compound & space group & theory & remark & result \\
\hline
AgTeO5N & No. 60 & HSE06 & - & computed direct gap E_g^dir 3.61 eV; computed band gap with SOC 3.54 eV; computed smallest direct gap including spin–orbit coupling (SOC) 3.54 eV \\
LaTeI & Pmmn & r2SCAN+rVV10 & - & heat of formation -1.76 eV per atom \\
CaOHCl & No. 186 & r2SCAN + spin-orbit coupling & - & magnitude of the valence-band spin splitting 0.00 meV; spin splitting Δ_CB 0.00 meV \\
NiPd2Cu3 & P-1 & r²SCAN & - & mean Bader atomic volume of nickel 11.2 Å³; mean Bader atomic volume of palladium 15.3 Å³; mean Bader atomic volume of copper 11.2 Å³ \\
ZrInRa2O6 & No. 225 & r²SCAN & - & minimum zirconium–oxygen bond distance d_min 2.10 Å; minimum indium–oxygen bond distance d_min 2.17 Å; minimum radium–oxygen bond distance d_min 3.02 Å \\
NiZrHf & No. 70 & r²SCAN & - & Im ε_inter at ħω = 0.5 eV 101; Im ε_inter at ħω = 0.75 eV 72; Im ε_inter at ħω = 1 eV 57; Im ε_inter at ħω = 1.25 eV 45; Im ε_inter at ħω = 1.5 eV 36; Im ε_inter at ħω = 2 eV 23 \\
ZnSr2Ge2 & No. 12 & r²SCAN & - & lightness (L*) 75; CIELAB red-green coordinate a* 0.00; yellowness (b*) -7; CIELAB chroma 7 \\
MoLaBa2O6 & No. 12 & r2SCAN+U & - & electric field gradient V_zz at Ba -8.00 ×10²¹ V/m²; η of the EFG at Ba 0.64; magnitude of the Ba quadrupole coupling constant 45.7 MHz; highest NQR transition frequency for Ba 24.4 MHz; electric field gradient V_zz at La 5.83 ×10²¹ V/m²; η of the EFG at La 0.01 \\
PuCeP2 & No. 166 & HSE06 & - & computed E_g 0.00 eV \\
CrNa2F4 & No. 14 & r2SCAN+U & - & minimum chromium–fluorine bond distance d_min 1.98 Å; minimum sodium–fluorine bond distance d_min 2.27 Å \\
Zn3PrP3 & No. 194 & GW (G₀W₀@HSE06) & 4f levels left out & computed direct gap E_g^dir 1.90 eV; quasiparticle weight at the valence band maximum 0.78; QP renormalization factor Z_CBM 0.79 \\
SnAg2BaSe4 & No. 23 & r2SCAN+rVV10 shifted to the HSE06 gap & - & computed E_onset − E_g 1.19 eV; lowest photon energy with direct absorption coefficient α_dir ≥ 10 μm⁻¹ 2.69 eV; α_dir(589 nm) 1.2 per μm; theoretical maximum power conversion efficiency of a 0.5 μm thick solar cell from direct absorption 9.9 % \\
Pt2Ni12Si7 & No. 174 & r²SCAN & - & real part of the relative permittivity at 633 nm 1.0; ε_2 at 633 nm 20 \\
Bi2Pb2Se5 & No. 164 & r2SCAN+rVV10 & - & average electron effective mass 0.21 m_e \\
ZnAu5Mg & No. 123 & r²SCAN & - & average QTAIM charge of Mg 1.65 e; average QTAIM charge of Au -0.46 e; average QTAIM charge of Zn 0.63 e \\
SnAuSr & No. 62 & r²SCAN & - & interband ε_2 averaged over 800–2500 nm 22 \\